According to ωB97X-D3(BJ), the entrance-channel complex of the gas-phase Rh(CH2CHCH2)3 + HCOOH → Rh(CH2CHCH2)2(HCOO) + CH3CHCH2 protolysis (singlet state) has a Rh-C bond length (bond that breaks during the reaction) of 2.13 Å, a Rh-C Mayer bond order (bond broken by the reaction) of 1.79, a H-O bond length (bond that breaks during the reaction) of 0.99 Å, a H-O Mayer bond order (bond broken by the reaction) of 0.87, a r(Rh–O) for the bond made in the reaction of 3.59 Å and a MBO(Rh–O) for the bond formed during the reaction of 0.00. At the RPBE//r2SCAN+rVV10 level, the reaction Cl(g) → Cl(surface) on molybdenum (110) surface, bare before adsorption, with 14.3 × 10¹⁴ Cl atoms/cm² adsorbed (surface unit cell of 0.84 nm²) (remark: r2SCAN+rVV10 missed its lab check; a rebuilt layer, which a real surface needn't reach) shows a mean ΔE_rxn from zero up to this coverage of -2.90 eV. At the HSE06 on r2SCAN geometries level, an H atom (neighbours Ga at 1.68 Å (which has 3 O), Zn at 1.76 Å (3 O); nearest O at 2.63 and 2.69 Å) at an O vacancy holding one H (charge +1; as H on metal; the missing O was bonded to 2 In, 1 Ga and 1 Zn; nearest metals Ga at 1.6 Å, Zn at 2.0 Å, In at 2.2 Å, In at 2.6 Å and Zn at 3.3 Å) in melt-quenched amorphous InGaZnO4 (quench rate 3 K/ps) (remark: such values missed their lab check, which had only other elements; a learned potential made the glass) shows a ²H C_Q of 0.052 MHz and an asymmetry parameter of the nuclear quadrupole interaction of 0.52. According to r2SCAN+rVV10, the reaction Si-O + H2O → Si-OH + H-O of one molecule with one Si-O bond in Al2SiO5 in non-crystalline form (one representative site, d(Si–O) = 1.61 Å, ∠Si–O–Si = 144°, attacked Si bound to 4 O, leaving O to 2 Si) (remark: this method missed its lab check on reaction energies; a learned potential made the glass; the search is unsure in glasses with a metal) has a ΔE_rxn (vs. free molecule + empty glass, negative = favourable) of 0.27 eV. According to rev-vdW-DF2, the CH3OH_ads → CH3_ads + OH_ads step on the Ru/Si-terminated surface of CsCl-type RuSi(110) (remark: not checked against measurements) has a reaction energy for separately adsorbed reactants and products of -0.37 eV. According to PBE0-D3(BJ)//ωB97X-D3(BJ), gaseous AlClBr (name: bromochloroaluminium) has an adiabatic ionisation potential (AIP) of 7.79 eV. According to ωB97M-V/SMD//B3LYP-D4, the fourth transition state in the aqueous cleavage of the Si-N bond of Si(NH2)2F-NHSiH3 (a cluster model of silicon nitride) by water (helped by NH3) (3 further explicit waters, etchant at 1 mol/L, associative path; at this point: H transfer) has a Wiberg bond order (WBO) of the silicon–nitrogen bond to the leaving group of 0.55, an intrinsic atomic orbital partial charge on the central silicon atom of 1.78 e and an IAO charge on the leaving N of -1.03 e. At the r2SCAN+rVV10 level, NH3 adsorbed on a full inhibitor layer of butanethiol (bound by BuSH → C4H9* + S* + ½ H2; 2.7 per nm²) on clean (110) facet of W (1.48 nm² surface unit cell) (remark: includes a rearrangement of the surface) shows a closest N···W contact, N of the molecule to W of the surface of 2.30 Å and an adsorbate net charge from Bader analysis of 0.05 e. According to optB88-vdW//rev-vdW-DF2, CH3CCHC adsorbed on Co/Si-terminated CoSi2(110) (remark: the same calculation in rev-vdW-DF2 missed its lab check) has a formation energy w.r.t. CH4(g) + H2(g) of 4.15 eV. At the LAK on r2SCAN geometries level, an O atom (bonded to 3 Ga; 2.39 Å from the defect) at interstitial H (charge -1; as H on metal; nearest metals Ga at 1.5 Å, Ga at 2.9 Å, Ga at 2.9 Å, Ga at 3.0 Å and Ga at 3.3 Å) in am-Ga2O3 (remark: such values missed their lab check; a learned potential made the glass; usually not the lowest form at this charge) shows a nuclear quadrupole coupling constant C_Q of ¹⁷O of 5.54 MHz. At the r2SCAN meta-GGA level, the point defect Cl(O) in C-type Y2O3 (q = +1) (remark: such values missed their lab check) shows an O 1s binding energy shift from the defect-free crystal in the initial-state approximation, for one atom 2.9 Å from the defect centre (lower value of 2 site types at this distance) of 0.21 eV, an initial-state O 1s core-level binding energy shift relative to the pristine crystal for an atom 2.9 Å from the defect center (higher value of 2 inequivalent site types at that distance) of 0.29 eV, an initial-state chemical shift of the O 1s binding energy with respect to the defect-free host, averaged over 2 atoms located 3.1 Å from the center of the defect of 0.36 eV, an O 1s binding energy shift from the defect-free crystal in the initial-state approximation, for one atom 3.2 Å from the defect centre (lower value of 2 site types at this distance) of 0.26 eV, an initial-state O 1s core-level binding energy shift relative to the pristine crystal for an atom 3.2 Å from the defect center (higher value of 2 inequivalent site types at that distance) of 0.38 eV and an initial-state ΔBE(O 1s) vs. defect-free crystal (single atom at r = 3.3 Å from defect center) of 0.25 eV. According to HSE06 on r2SCAN geometries, the coherent twin boundary with (111) as the twin plane in InAs [F-43m] (rotation twin, in-plane biaxial strain of −2%, repeat distance 36 Å along the normal) (remark: not checked against measurements) has a calculated reference band gap, defect-free bulk of 0.423 eV. At the HSE06-D3(BJ)//r2SCAN+rVV10 level, the reaction InCH3(g) → InCH3* (adsorption of a growth species) on H-covered GaN(0001)-2×2 with N adatoms (1.05 nm² cell) (remark: not checked against measurements; a bond of the slab itself opens) shows a ΔE_ads (negative when energetically favorable) of -2.10 eV. At the r2SCAN+rVV10 level, the reaction SiHCl3(g) + H* → SiHCl2* + HCl(g) (exchange with a surface group; the two bonds swap partners) at a surface Si atom on H-covered Si(001)-2×1 (2.36 nm² cell) shows a d(Si-Si) of the new bond, product of 2.33 Å. At the LDA on r2SCAN+rVV10 geometries level, a wurtzite AlN(0001) film sandwiched between two Mo(111) electrodes under short-circuit boundary conditions (sharp-interface monodomain model, 8 cation planes, Mo (bcc, Im-3m) strained to the film's in-plane cell) (remark: the same calculation in HSE06 missed its lab check; an electrode reconstructed) shows an electron barrier height for polarization directed away from the interface of 2.43 eV, a Schottky barrier for electrons ΦBn (P toward the contact) of 2.40 eV, a Φp (P pointing away from the interface) of 1.89 eV and a hole Schottky barrier height with polarization pointing toward the interface of 1.92 eV. According to HSE06 on r2SCAN geometries, a Zn atom (bonded to 4 O; 3.40 Å from the defect) at interstitial H (charge -1; as a hydroxyl; nearest metals Zn at 2.4 Å, In at 2.5 Å, Zn at 2.6 Å, In at 2.6 Å and Zn at 2.8 Å) in In-Zn-O in the amorphous phase (In:Zn at. ratio 1:3) (remark: such values missed their lab check; a learned potential made the glass; metals trap two of the electrons, and in HSE06 such forms are almost never as stable as charge +1; includes a lasting rearrangement of the glass) has a ⁶⁷Zn quadrupole coupling constant (C_Q) of -16.0 MHz.